Simulation summary

[r2SCAN meta-GGA] InAu2AsTe4 (space group P1): Debye temperature (elastic) = 111.5 K
[PET-OMAD-S (machine-learned potential)] Al5PAsSb3 (space group Imm2): Debye temperature (elastic) = 314.9 K
[DFT (PBEsol)] InZnMoF₆ (space group P312, no. 149): Debye temperature (elastic) = 211.9 K
[DFT (PBEsol)] GaAgMg₂Te₄ (space group I4̄2m, no. 121): Debye temperature (elastic) = 178.6 K
[DFT (PBEsol)] RhLaH₆ (space group R3̄m, no. 166): Debye temperature (elastic) = 457.5 K
[r2SCAN meta-GGA] Sr₅S₄Se (space group C2/m, no. 12): Debye temperature (elastic) = 323.6 K
[DFT (PBEsol)] CsMg2Cd2As3 (space group P4mm): Debye temperature (elastic) = 212.2 K
[DFT (PBEsol)] AlInSrSe₄ (space group P4/nbm, no. 125): Debye temperature (elastic) = 211.9 K